DFT results

According to rev-vdW-DF2, hexagonal Ru3Ge [No. 194] has a computed band gap of 0.00 eV.
According to r²SCAN+D4+SOC, a Se_Te× center in tetragonal K2Li2SeTe [No. 99] (48-site supercell, all Δμ = 0 relative to the elemental phases) (remark: doubtful: it includes the strain energy of another functional's geometry) has a formation energy of -0.47 eV.
According to DFT (PBEsol), tetragonal Ir4RhAl5 [No. 123] has a formation energy of -0.98 eV per atom.
At the BEEF-vdW level, a Ba_Cs center in tetragonal CsKCl2F2 [No. 107] (1 in every 5 substituted) shows a net spin moment of the cell of 1 μB and a largest spin moment on one atom of 0.398 μB.
According to r²SCAN+SOC, tetragonal Sc2NbZn [No. 123] has a density of states within about 0.4 eV of the Fermi level of 0.836 states/eV per atom.
According to r²SCAN+rVV10, the (110) surface of ZrPbO4 [I41md] (4.9 Å film) has an ionization potential of 7.98 eV.
At the hybrid DFT (HSE06) level, monoclinic La2Pt6Pd2P [No. 8] shows a density of states within about 0.4 eV of the Fermi level of 0.353 states/eV per atom.
At the DFT (PBEsol) level, orthorhombic Y3Zn2Al3 [No. 63] shows a volume of 21.0 Å³ per atom.
According to DFT (PBEsol), a neutral Ga-on-In antisite (site 1 of 2) in Sc2In3GaN6 [C2/m] (36-atom cell, from the pure elements) has a formation energy of -0.55 eV.
According to MS-PBEl, a Ga_Se× center (site 1 of 2) in monoclinic Y6GaAs2Se3 [No. 12] (36 atoms/cell) has a density of states within about 0.4 eV of the Fermi level of 0.294 states/eV per atom.
At the BLYP level, the (11-20) surface of IrCo4Ni3 [P3m1] (6.3 Å film) shows a density of states within about 0.2 eV of the Fermi level of 1.329 states/eV per atom, a spin polarisation near the Fermi level of -56.11 % and a largest spin moment on one atom of 1.911 μB.
According to hybrid DFT (HSE06), Re substituting for Au in A15 Ta3Au [Pm-3n] (1 in 8) has a density of states within about 0.4 eV of the Fermi level of 0.810 states/eV per atom.
At the r²SCAN+rVV10 level, monoclinic Sr2MnZnO2S2 [No. 8] shows a largest spin moment on one atom of 3.886 μB.
At the hybrid DFT (HSE06) level, N substituting for C (site 2 of 2) in β-Nb2C [P-31m] (1 in 9) shows a substitution energy of -1.37 eV.
At the SCAN+rVV10 level, tetragonal In3Al2AsSb4(100) surface [No. 119] (8.9-Å-thick slab) shows an electron affinity of 4.07 eV.
According to HSE12, a 2D form of CdI2 has an electron affinity of 3.45 eV.